Simulation summary

LDA run on bilayer of BiTeBr (Te-Bi-Br from the bottom) on BiTeBr (Br-Bi-Te from the bottom) in AcB BaC stacking, bottom-up stacking notation, uppercase anions (remark: not checked against measurements) finished: energy of this stacking minus that of AcB CbA stacking = 91.83 meV per unit cell, vertical separation between the closest atomic planes of neighboring layers = 3.850 Å